DFT results

| Formula | Space group | Case | Functional | Remark | Result |
|---|---|---|---|---|---|
| CaLuGaSi | Amm2 | lattice fixed to that of CaLaGaSi | optB86b-vdW | doubtful | average band velocity magnitude at E$_{F}$ 3.035 10⁵ m/s |
| L12 Pt3Ag | Pm-3m | +1.6% uniaxial strain along [001], other dimensions held | DFT-LDA | - | average band velocity magnitude at E$_{F}$ 4.362 10⁵ m/s; strain energy per atom 3.559 meV/atom; uniaxial stress (+ tensile, − compressive) 4.650 GPa |
| beta-zirconium monosilicide | Cmcm | - | rev-vdW-DF2 | doubtful | average band velocity magnitude at E$_{F}$ 4.824 10⁵ m/s |
| ZrNb$_{2}$Al | P4/mmm | - | r2SCAN+SOC | doubtful | average band velocity magnitude at E$_{F}$ 3.546 10⁵ m/s |
| SrMgIrGa | R3m | - | GGA-PBEsol | doubtful | average band velocity magnitude at E$_{F}$ 4.343 10⁵ m/s |
| PdIn | P6$_{3}$/mmc | - | HSE06 hybrid DFT | doubtful | average band velocity magnitude at E$_{F}$ 9.670 10⁵ m/s |
| ScNb2Si | P4/mmm | on the lattice of ScNb2Al | BEEF-vdW | doubtful | average band velocity magnitude at E$_{F}$ 2.776 10⁵ m/s |
| VTaNbIr | F$\bar{4}$3m | lattice fixed to that of TiTaNbIr | HSE06 hybrid DFT | doubtful | average band velocity magnitude at E$_{F}$ 2.962 10⁵ m/s |
| Pt2CuAl | Pmmm | - | SCAN | doubtful | average band velocity magnitude at E$_{F}$ 8.925 10⁵ m/s |
| Ca2AgIn | P4/mmm | - | optB88-vdW | doubtful | average band velocity magnitude at E$_{F}$ 5.294 10⁵ m/s |
| Ru2RhNi | P2/m | - | HSE06 hybrid DFT | - | average band velocity magnitude at E$_{F}$ 4.859 10⁵ m/s |
| TiIrCoAl | F$\bar{4}$3m | under an applied pressure of 16 GPa | WC | - | average band velocity magnitude at E$_{F}$ 3.247 10⁵ m/s; largest on-site spin moment 0.850 μB |